## monoclinic hafnium oxide [#14], oxygen-site nitrogen (N_{O}), on the O site with 3 Hf neighbours at a mean 2.08 Å, net spin 1 μB at charge +2 and 0 μB at charge +1, in a metastable form at charge +2
HISS results
remark: one charge is never the lowest (negative U); the host also self-traps holes; such barriers missed their lab check, and real ones can be far lower
classical capture barrier from the configuration-coordinate curves (hole capture at charge +1): 0.09 eV
Marcus capture barrier (hole capture at charge +1): 0.08 eV